At the r2SCAN+rVV10 level, Cu(111) [Fm-3m]/Nd2O3(0001) [P-3m1] (remark: this method failed a lab check: work of separation) shows a work of separation of 0.980 J/m².
According to r2SCAN+rVV10, Rb2S3(010) [Cmc2_1]/GaN(11-20) [P6_3mc] has a work of separation of 0.727 J/m², a shortest distance across of 2.47 Å and an interface dipole of -2.83 eV.
According to r2SCAN+rVV10, Pnma BaCeO3(010) on I-42m Cu2ZnSiTe4(001) has a work of separation of 0.864 J/m², a shortest distance across of 1.89 Å and an interface dipole of -2.09 eV.
At the r2SCAN+rVV10 level, LaSF(101) [P4/nmm]/Li3TaO4(010) [C2/c], fit 4 shows a work of separation of 0.663 J/m², a shortest distance across of 1.92 Å and an interface dipole of 0.866 eV.
At the r2SCAN+rVV10 level, Ti2AlC(0001) [P6_3/mmc]/ScTaO4(110) [P2/c] (remark: this method failed a lab check: work of separation) shows a work of separation of 2.39 J/m².
At the r2SCAN+rVV10 level, Pm-3m LaAlO3(100) on P-43m Cu3NbS4(100) shows a work of separation of 1.21 J/m², a shortest distance across of 2.03 Å and an interface dipole of -1.88 eV.
At the r2SCAN+rVV10 level, LaOS(201) [Cmce]/LiO(10-12) [P6_3/mmc], fit 2 shows a work of separation of 1.28 J/m², a shortest distance across of 1.90 Å and an interface dipole of -0.381 eV.
According to r2SCAN+rVV10, Ca4Al6O13(100) [I-43m]/NaCl(100) [Fm-3m] has a work of separation of 0.689 J/m², a shortest distance across of 2.27 Å and an interface dipole of -0.116 eV.
At the r2SCAN+rVV10 level, FeNi3(100) [Pm-3m]/Al2O3(01-12) [R-3c], fit 2 (remark: this method failed a lab check: work of separation) shows a work of separation of 1.97 J/m².
According to r2SCAN+rVV10, CaSe(100) [Fm-3m]/Sr2Nb2O7(010) [Cmc2_1] has a work of separation of 0.515 J/m², a shortest distance across of 2.41 Å and an interface dipole of 0.247 eV.
According to r2SCAN+rVV10, TaSb2(20-1) [C2/m]/TiN(100) [Fm-3m] has a work of separation of 1.22 J/m², a shortest distance across of 2.84 Å and a contact potential of 2.03 eV.
At the r2SCAN+rVV10 level, Fm-3m Al(100) on P4/mmm Ba2Nb5O9(001) shows a work of separation of 1.18 J/m², a shortest distance across of 1.96 Å and a contact potential of 1.25 eV.
According to r2SCAN+rVV10, WC(10-10) [P-6m2]/MoSi2(001) [I4/mmm] has a work of separation of 3.49 J/m², a shortest distance across of 1.82 Å and a contact potential of 0.880 eV.
At the r2SCAN+rVV10 level, KO(110) [Cmce]/Ca4Sb2O(001) [I4/mmm], fit 2 shows a work of separation of 0.794 J/m², a shortest distance across of 2.31 Å and an interface dipole of -3.06 eV.
At the r2SCAN+rVV10 level, SrS2(001) [I4/mcm]/Ga2O3(100) [C2/m] shows a work of separation of 0.439 J/m², a shortest distance across of 2.73 Å and an interface dipole of -0.713 eV.
At the r2SCAN+rVV10 level, V3Sb(100) [Pm-3n]/Al(111) [Fm-3m], fit 3 shows a work of separation of 3.11 J/m², a shortest distance across of 2.42 Å and a contact potential of -0.625 eV.
At the r2SCAN+rVV10 level, P4/nmm CaHI(001) on P42/mnm TiO2(100) shows a work of separation of 0.180 J/m², a shortest distance across of 3.17 Å and an interface dipole of 0.116 eV.
According to r2SCAN+rVV10, Te(10-10) [P3_121]/BaSe3(100) [P-42_1m] has a work of separation of 0.262 J/m², a shortest distance across of 2.94 Å and an interface dipole of -0.0681 eV.
According to r2SCAN+rVV10, CuAu(101) on Ta-ended Ta2N(0001) (ε-Fe2N structure) has a work of separation of 4.17 J/m², a work of adhesion (at most twice the metal's surface energy) of 2.81 J/m², a contact angle of 0 degrees and a spacing of 2.14 Å.
At the r2SCAN+rVV10 level, Ca(111) [Fm-3m]/Ru(0001) [P6_3/mmc] shows a work of separation of 2.59 J/m², a shortest distance across of 2.77 Å and a contact potential of -2.16 eV.
According to r2SCAN+rVV10, GeSb2Te4(0001) [R-3m]/BaAgSb(0001) [P6_3/mmc] has a work of separation of 0.485 J/m², a shortest distance across of 3.31 Å and an interface dipole of 2.53 eV.
At the r2SCAN+rVV10 level, NdGaO3(001) [Pnma]/Ge(110) [Fd-3m] shows a work of separation of 1.56 J/m², a shortest distance across of 1.95 Å and an interface dipole of -2.01 eV.
At the r2SCAN+rVV10 level, BeTe(110) [F-43m]/Si(110) [Fd-3m] shows a work of separation of 1.98 J/m², a shortest distance across of 2.20 Å and an interface dipole of -0.622 eV.
According to r2SCAN+rVV10, FePt(001) [P4/mmm]/SiGe(110) [F-43m] (remark: this method failed a lab check: work of separation) has a work of separation of 3.48 J/m².